Calculated properties

Calculations on substitutional Cd on the In site (Cd_{In}) in Zr2MnIn2S6 [C2/m, no. 12] (1 in every 6 substituted) with PBEsol (remark: not the ground state) yield a net spin magnetisation per cell of 14.07 μB and a max. atomic spin moment ms of 4.072 μB.
Calculations on Ge substituting for B in LiBaBO3 [P21/c] (1 in 8) with optB86b-vdW yield a net spin magnetisation per cell of 1 μB and a max. atomic spin moment ms of 0.251 μB.
Calculations on substitutional Se on the I site (Se_{I}) in FeAgI4 [I-4, no. 82] (x_Se = 12.5%) with PBEsol (remark: not the ground state) yield a net spin magnetisation per cell of 8.959 μB and a max. atomic spin moment ms of 3.433 μB.
Calculations on substitutional Ca on the Ba site (Ca_{Ba}) (6-fold site) in Cr2Ba3O8 [R-3m, no. 166] (1 in every 6 substituted) with HSE06 yield a net spin magnetisation per cell of 4 μB and a max. atomic spin moment ms of 0.829 μB.
With AM05, we obtain for substitutional Sb on the Pd site (Sb_{Pd}) (site 2 of 2) in Pd3CaBa2O6 [Fmmm, no. 69] (1 in every 6 substituted) a net spin magnetisation per cell of 1 μB and a max. atomic spin moment ms of 0.592 μB.
Calculations on substitutional In on the Ge site (In_{Ge}) in BGO (Bi4Ge3O12) (1 in every 6 substituted) with PBEsol yield a net spin magnetisation per cell of 1 μB and a max. atomic spin moment ms of 0.060 μB.
With LDA, we obtain for a neutral Mg-on-Sn antisite in MgIn2SnO6 [R3] (40-atom cell) a net spin magnetisation per cell of 2 μB and a max. atomic spin moment ms of 0.236 μB.
With vdW-DF-cx, we obtain for a neutral Sb vacancy in GaAl3As2Sb2 [P-4m2] (32-atom cell) (remark: doubtful) a net spin magnetisation per cell of 0.000 μB and a max. atomic spin moment ms of 0.000 μB.
With PBEsol, we obtain for substitutional Ga on the Ge site (Ga_{Ge}) in HfSr3Ge2O9 [P-3m1, no. 164] (1 in every 6 substituted) (remark: doubtful: the moment doesn't fit the electron count, so bands are partly filled on this k-mesh) a net spin magnetisation per cell of 0.855 μB and a max. atomic spin moment ms of 0.046 μB.
Calculations on substitutional Au on the Ti site (Au_{Ti}) in LiNbO3-type TiMgO3 [R3c, no. 161] (1 in every 8 substituted) with PBEsol+SOC yield a net spin magnetisation per cell of 0.981 μB, a max. atomic spin moment ms of 0.348 μB and a highest atom-resolved orbital moment mL in absolute value of 0.103 μB.
With r2SCAN, we obtain for substitutional Ru on the Co site (Ru_{Co}) (site 6 of 8) in CuNi2Co4 [P3m1, no. 156] (x_Ru = 12.5%) (remark: doubtful) a net spin magnetisation per cell of 15.65 μB.
Calculations on a neutral Mn interstitial in K3MnH5 [I4/mcm] (36-atom cell) with r2SCAN (remark: not the ground state) yield a net spin magnetisation per cell of 21 μB and a max. atomic spin moment ms of 3.652 μB.
With vdW-DF2, we obtain for substitutional Nb on the Si site (Nb_{Si}) in cubic perovskite SrSiO3 (1 in every 8 substituted) a net spin magnetisation per cell of 0.998 μB and a max. atomic spin moment ms of 0.726 μB.
With HSE03, we obtain for Ti substituting for Se (site 3 of 3) in ZrSe3 [P21/m] (1 in 24) a net spin magnetisation per cell of 2.577 μB and a max. atomic spin moment ms of 1.359 μB.
Calculations on the neutral O self-interstitial (O_{i}) in FeLa2MgO6 [R-3, no. 148] (40-atom host supercell) with HSE06 (remark: doubtful: the run may have ended in a false, metastable or unconverged electronic or spin state) yield a net spin magnetisation per cell of 8 μB and a max. atomic spin moment ms of 1.848 μB.
Calculations on substitutional Fe on the Mn site (Fe_{Mn}) (site 1 of 2) in Mn2InBiO6 [R3, no. 146] (1 in every 8 substituted) with PBEsol (remark: doubtful: the moment doesn't fit the electron count, so bands are partly filled on this k-mesh) yield a net spin magnetisation per cell of 31.14 μB and a max. atomic spin moment ms of 3.504 μB.
Calculations on substitutional Co on the Al site (Co_{Al}) in chalcopyrite AlCuS2 (1 in every 8 substituted) with r2SCAN+rVV10 yield a net spin magnetisation per cell of 2.001 μB and a max. atomic spin moment ms of 2.160 μB.
With r2SCAN+D3(BJ), we obtain for substitutional Zr on the Mg site (Zr_{Mg}) in antifluorite Mg2Si (x_Zr = 2.5%) (remark: doubtful: the moment doesn't fit the electron count, so bands are partly filled on this k-mesh) a net spin magnetisation per cell of 1.174 μB and a max. atomic spin moment ms of 0.365 μB.
With r2SCAN, we obtain for substitutional Cu on the Si site (Cu_{Si}) in epsilon-FeSi (1 in every 16 substituted) (remark: doubtful: the moment doesn't fit the electron count, so bands are partly filled on this k-mesh) a net spin magnetisation per cell of 20.55 μB and a max. atomic spin moment ms of 2.187 μB.
With mTASK, we obtain for Ca4Al5NiO13 [P1] (far pair) a net spin magnetisation per cell of 6 μB and a max. atomic spin moment ms of 2.106 μB.
With optPBE-vdW, we obtain for substitutional Sn on the P site (Sn_{P}) in ThBaP2O8 [C2/c, no. 15] (1 in every 8 substituted) a net spin magnetisation per cell of 1 μB and a max. atomic spin moment ms of 0.587 μB.
With TM, we obtain for substitutional Tl on the In site (Tl_{In}) in TaInMn2O6 [R3, no. 146] (1 in every 4 substituted) a net spin magnetisation per cell of 0.001 μB and a max. atomic spin moment ms of 4.404 μB.
Calculations on a neutral Br monovacancy (V_{Br}) (site 1 of 6) in Ag3RbBr6 [P1, no. 1] (30-atom host supercell) with LDA (remark: doubtful: the moment doesn't fit the electron count, so bands are partly filled on this k-mesh) yield a net spin magnetisation per cell of 0.856 μB and a max. atomic spin moment ms of 0.192 μB.
With HISS, we obtain for Cu substituting for Cd (site 1 of 2) in Cd2Zn2Se3Te [R3m] (1 in 8) (remark: doubtful) a net spin magnetisation per cell of 0.000 μB and a max. atomic spin moment ms of 0.118 μB.
Calculations on a neutral Se monovacancy (v_{Se}) (next to 2 Mn and 2 V) in Mn2VSe3 [Pm, no. 6] (24-atom host supercell) with rVV10 (remark: doubtful) yield a net spin magnetisation per cell of 0.111 μB and a max. atomic spin moment ms of 3.578 μB.
With r2SCAN+rVV10, we obtain for a neutral Cd vacancy in CdMnBr4 [R-3m] (24-atom cell) (remark: doubtful: the moment doesn't fit the electron count, so bands are partly filled on this k-mesh) a net spin magnetisation per cell of 21.12 μB and a max. atomic spin moment ms of 4.487 μB.
With r2SCAN, we obtain for As substituting for Se (site 5 of 6) in Cd3Hg2ZnSe6 [Pm] (1 in 12) (remark: doubtful: the moment doesn't fit the electron count, so bands are partly filled on this k-mesh) a net spin magnetisation per cell of 0.555 μB and a max. atomic spin moment ms of 0.148 μB.
Calculations on substitutional Sn on the Ni site (Sn_{Ni}) in NiPt2Fe [P4/mmm, no. 123] (1 in every 8 substituted) with MS1 (remark: doubtful) yield a net spin magnetisation per cell of 39.71 μB.
With r2SCAN+rVV10, we obtain for substitutional Ru on the Ge site (Ru_{Ge}) in orthorhombic CuGeO3 (x_Ru = 12.5%) (remark: not the ground state) a net spin magnetisation per cell of 8 μB and a max. atomic spin moment ms of 0.714 μB.
With GAM, we obtain for a neutral Rb monovacancy (V_{Rb}) (site 2 of 3) in BiRb3F6 [R3, no. 146] (30-atom host supercell) a net spin magnetisation per cell of 1 μB and a max. atomic spin moment ms of 0.251 μB.
Calculations on substitutional In on the Mg site (In_{Mg}) in ZnMgS2 [P-4m2, no. 115] (1 in every 8 substituted) with LDA yield a net spin magnetisation per cell of 0.921 μB and a max. atomic spin moment ms of 0.163 μB.
Calculations on Pb substituting for Hg in beta-HgS [F-43m] (3.7% Pb) with SCAN+rVV10 (remark: doubtful) yield a net spin magnetisation per cell of 0.250 μB and a max. atomic spin moment ms of 0.038 μB.